{"compound": "monoclinic gallia", "system": "Te_{O} defect, on O bonded to 3 Ga at 1.91 Å on average, magnetization 1 μB per cell at charge +5 and 0 μB per cell at charge +4", "method": "DD-r²SCAN", "remark": "it has rearranged away from the named sites; one charge is never the lowest (negative U); the same atoms are lower as another defect; an unsure charge correction; such values missed their lab check", "vertical luminescence energy for conduction-band electron capture, initial defect charge +5 [eV]": 2.38, "vertical photoionisation energy for electron release from charge state +4 [eV]": 5.16}